Computed values

aqueous oxidation of the Si-Si bond of SiH-Si under the dimer of a nine-atom cage cut from Si(100) and capped with H (a cluster model of silicon) by peracetic acid, +3 explicit H2O, 1 M etchant, 1-step oxidation | ωB97M-V/SMD//B3LYP-D4 (remark: this method missed its lab check; the change with temperature is unreliable) | ΔG‡ at 80 °C (maximum rise in G from the reactants or any prior minimum) 124.0 kJ mol⁻¹ | log10 of the Eyring rate constant per bond (s⁻¹) at 80 °C and 1 M etchant -5.5
the aqueous cleavage of the Si-H bond of SiH(GeH3)2-H (a cluster model of SiGe) by OH⁻, 3 further explicit waters, etchant at 1 mol/L, associative path | ωB97M-V/SMD//B3LYP-D4 (remark: this method missed its lab check; the change with temperature is unreliable) | ΔG‡ at 80 °C (maximum rise in G from the reactants or any prior minimum) 81.9 kJ mol⁻¹ | log10 of the Eyring rate constant per bond (s⁻¹) at 80 °C and 1 M etchant 0.7
Si–C bond cleavage by aqueous F⁻ in the low-k organosilicate cluster model Si(OH)₂F-CH₃, microsolvated by 3 extra waters, 1 mol/L etchant, associative route | ωB97M-V/SMD//B3LYP-D4 (remark: this method missed its lab check; the change with temperature is unreliable) | ΔG‡ at 80 °C (maximum rise in G from the reactants or any prior minimum) 184.8 kJ mol⁻¹ | log10 of the Eyring rate constant per bond (s⁻¹) at 80 °C and 1 M etchant -14.5
cleavage of the Si–O bond by HF in water for the Si(OSiH₃)(OH)₂-OSiH₃ cluster model of SiO₂, microsolvated by 6 extra waters, 1 mol/L etchant, associative route | ωB97M-V/SMD//B3LYP-D4 (remark: this method missed its lab check; the change with temperature is unreliable) | ΔG‡ at 80 °C (maximum rise in G from the reactants or any prior minimum) 72.1 kJ mol⁻¹ | log10 of the Eyring rate constant per bond (s⁻¹) at 80 °C and 1 M etchant 2.2
the aqueous cleavage of the Si-H bond of Si(OSiH3)3-H (a cluster model of silicon's native oxide) by water (helped by F⁻), 3 further explicit waters, etchant at 1 mol/L, associative path | ωB97M-V/SMD//B3LYP-D4 (remark: this method missed its lab check; the change with temperature is unreliable) | ΔG‡ at 80 °C (maximum rise in G from the reactants or any prior minimum) 104.7 kJ mol⁻¹ | log10 of the Eyring rate constant per bond (s⁻¹) at 80 °C and 1 M etchant -2.6
aqueous cleavage of the Si-C bond of Si(OH)3-CH2SiH3 (a cluster model of SiC or SiCO) by OH⁻ with N(CH3)4⁺, 3 extra explicit H2O, [preassociated etchant] = 1 M, associative mechanism | ωB97M-V/SMD//B3LYP-D4 (remark: this method missed its lab check; the change with temperature is unreliable) | ΔG‡ at 80 °C (maximum rise in G from the reactants or any prior minimum) 105.0 kJ mol⁻¹ | log10 k (Eyring, per bond, k in s⁻¹, 80 °C, 1 M preassociated etchant) -2.7
aqueous cleavage of the Ge-Si bond of Ge(OSiH3)2(SiH3)-SiH3 (a cluster model of SiGe under its native oxide) by F⁻, microsolvated by 3 extra waters, 1 mol/L etchant, associative route | ωB97M-V/SMD//B3LYP-D4 (remark: this method missed its lab check; the change with temperature is unreliable; B3LYP-D4 and ωB97M-V disagree, so the saddle may be misplaced; ωB97M-V's barriers for Ge and SiGe are far above those from measured etch rates) | ΔG‡ at 80 °C (maximum rise in G from the reactants or any prior minimum) 140.6 kJ mol⁻¹ | log10 of the Eyring rate constant per bond (s⁻¹) at 80 °C and 1 M etchant -7.9
the aqueous oxidation of the Si-Si bond of Si(SiH3)2(OH)-SiH3 (a cluster model of silicon) by H2O2 with F⁻, 3 further explicit waters, etchant at 1 mol/L, its parts already together, multistep oxidation | ωB97M-V/SMD//B3LYP-D4 (remark: this method missed its lab check; the change with temperature is unreliable) | ΔG‡ at 80 °C (maximum rise in G from the reactants or any prior minimum) 88.0 kJ mol⁻¹ | log10 k (Eyring, per bond, k in s⁻¹, 80 °C, 1 M preassociated etchant) -0.1